{"formula": "α-cristobalite SiO₂(101) with 4.9 Q³ silanols/nm²", "case": "C atom (in C7H12HfN; bonded to 3 H and N; C-N 1.46 Å) of the adsorbed product of the step O-Hf(C5H5)(NMe2)2* + H2 → O-HfH(C5H5)(NMe2)* + HNMe2 (earlier: HfCp(NMe2)3 binds at O-H and loses NMe2 as HNMe2), coverage 0.61 × 10¹⁴ cm⁻²", "xc": "HSE06 ΔSCF on r²SCAN+rVV10 geometries", "remark": "its lab check passed, but had no case like this; the product may have lower forms", "C 1s XPS binding energy referred to the vacuum level of the surface before adsorption and calibrated to a single measured peak [eV]": 291.43}
{"formula": "amorphous In-Ga-Zn oxide (In:Ga:Zn = 3:1:2)", "case": "13 O atoms (those within 4 Å of the defect) at an O vacancy (charge +2; the missing O was bonded to 2 In and 1 Zn; nearest metals Zn at 2.0 Å, In at 2.3 Å, In at 2.6 Å, Ga at 3.2 Å and Zn at 3.3 Å)", "xc": "r2SCAN", "remark": "not checked against measurements; a learned potential made the glass; without the cell's charged background, about 0.2 eV higher per unit of positive charge", "initial-state ⟨EB(defect) − EB(no defect)⟩ for the O 1s level of the same atoms [eV]": 0.34}
{"formula": "clean (001)-oriented C54 TiSi₂ surface", "case": "Ti atom (in Cl3Ti; bonded to 3 Cl, and to 2 Si and 2 Ti of the surface) of reacted TiCl4 (split into Cl3Ti (on Si and Ti) and Cl (on Ti)), coverage 0.64 × 10¹⁴ cm⁻²", "xc": "RPBE ΔSCF on r²SCAN+rVV10 geometries", "remark": "its lab check passed, but had no case like this; the thin slab distorts; the surface is metastable, as it has a lower form; other products may be lower; less sure for a transition metal in a compound", "Ti 2p3/2 BE shift from the substrate signal [eV]": 1.00}
{"formula": "cubic tantalum monocarbide", "sg": "Fm3̄m", "case": "Oᵢ defect, most favorable position, O 1-fold coordinated by C", "xc": "r2SCAN", "O LVM energy (lowest of 3 modes, fixed host) [meV]": 70, "ħω_2 of O in the frozen host (ω1 ≤ ω2 ≤ ω3) [meV]": 70, "highest of the three localised-mode energies of oxygen (frozen host) [meV]": 99}